[r2SCAN] NaHgIn (Pnma), (101) surface plane: surface energy = 0.41 J/m²
[strained cells' stresses (r2SCAN+rVV10)] NaLaSe₄ (P4/nbm), temperature: 600, carriers: electrons, doping: 19: longitudinal modulus, as AMSET was given it = 69 GPa
[r2SCAN+U] CrNb(P₂O₇)₂ (P1), (011) surface plane (remark: may be polar): surface energy = 1.22 J/m²
[G₀W₀@r2SCAN] In₁₁S₁₆ (P-4m2): narrowing of the bands at the Fermi level by G0W0 from r2SCAN = -6 %, occupied bandwidth by G0W0 from r2SCAN = 1.25 eV, quasiparticle weight Z at the Fermi level by G0W0 from r2SCAN = 0.655
[HSE06+D3] Bi₂Te₃ (R-3m): calculated least direct gap = 0.63 eV, calculated band gap with spin-orbit coupling = 0.17 eV, density = 8.21 g/cm³, energy above competing phases = -64 meV/atom [expt.: smallest direct gap = 0.18 eV, band gap = 0.15 eV (0 K), density = 7.642 g/cm³ (tellurobismuthite)]
[r2SCAN+rVV10] BaAg₂Sn₂ (I4/mmm): net moment = 0.00 μB per atom
[strained cells' stresses (r2SCAN)] stannite CuZn₂InS₄ (I-42m): longitudinal modulus, as AMSET was given it = 118 GPa
[r2SCAN+rVV10] Ag2TeI4 (I4/m), (103) surface: surface energy = 0.27 J/m²
[Boltzmann transport at a constant relaxation time (r2SCAN's bands fitted to HSE06's, with spin-orbit coupling)] Ca₂AsI (R-3m), temperature: 600, bands: hse06, doping: 19: Seebeck coefficient with 10¹⁹ holes per cm³ at 600 K from the bands alone = 440 μV/K, conductivity mass with 10¹⁹ holes per cm³ at 600 K = 1.76 mₑ, complexity factor with 10¹⁹ holes per cm³ at 600 K = 0.8, peak power factor with holes at 600 K for 10 fs = 23.5 μW/(cm K²), peak power factor with holes at 600 K for 10 fs along the best axis = 36.6 μW/(cm K²), ratio of the best axis's peak power factor with holes at 600 K to the worst axis's at that doping = 52.7
[r2SCAN+rVV10] Mg₄TeSe₃ (Pmn2₁): calculated band gap = 3.18 eV
[r2SCAN] AgSn₂Te₃ (Immm): volume = 29.2 Å³ per atom
[r2SCAN] Ba₂FeO₄ (P2₁/c), (001) surface plane: surface energy = 0.61 J/m²
[r2SCAN] Li6MgSn2 (Pnnm): spin polarisation of the current, negative for the minority spin = 0.00 %, lowest plasma frequency of any direction = 2.44 eV, highest plasma frequency of any direction = 3.20 eV, resistivity times mean free path = 43.6 10⁻¹⁶ Ω m², resistivity times mean free path, along the best axis = 32.8 10⁻¹⁶ Ω m², resistivity times mean free path, along the worst axis = 60.0 10⁻¹⁶ Ω m²
[r2SCAN] Tb₄FeGa₁₂ (Im-3m) (remark: 4f moments left out): net moment = 0.11 μB per atom
[Meep, on r2SCAN] Sr2ZnF2 (I4/mmm): wire-grid extinction ratio at 365 nm = 7.7 dB, wire-grid transmittance at 365 nm = 64 %
[r2SCAN] VCoSb (F-43m): density = 7.83 g/cm³, energy above competing phases = 53 meV/atom, cohesive energy = 4.14 eV/atom, states at Fermi level = 0.96 per eV per atom